First-principles data

Task: estimate the r2SCAN+rVV10 result for a (112̄0)-oriented surface of InBP₂ (space group R3m) (slab thickness = 3.6 Å).
Answer: ionization potential 5.54 eV

Q: What does DFT (LDA) give for a two-dimensional (2D) nanosheet of Ge₃SSeTe (space group P3m1) (1 monolayer)?
A: The energy of formation is -0.08 eV per atom.

Task: estimate the DFT (LDA) result for Al6As4SbP (space group C222).
Answer: bulk modulus 73 GPa

Q: What does DFT (r2SCAN) give for a neutral V_Ti center in cubic strontium titanate (supercell of 40 atoms) (remark: doubtful: the moment doesn't fit the electron count, so bands are partly filled on this k-mesh)?
A: The theoretical widest gap near the Fermi level is 1.738 eV and the theoretical gap between filled and empty levels is 0.000 eV.
In the lab, undoped SrTiO3 (Pm-3m) shows a band gap of 3.2 eV (bulk).

Task: estimate the r2SCAN+D3(BJ)-ATM result for Hf₃MoN₄ (space group Pmn2₁).
Answer: density of states within about 0.4 eV of the Fermi level 0.337 states/eV per atom

Q: What does HSE06@PBE give for the (010) surface of CdHg2Zn3Se6 (space group Cm) (12.7 Å film)?
A: The ionization potential is 6.15 eV.

Task: estimate the DFT (PBE) result for a P_N center (site 1 of 2) in Hf₄N₃ (space group I4/mmm) (with 16.7% phosphorus).
Answer: density of states within about 0.4 eV of the Fermi level 0.472 states/eV per atom

Task: estimate the LDA (VWN) result for Na5Li3O4 (space group P-43m).
Answer: mean electron mass 0.40 electron masses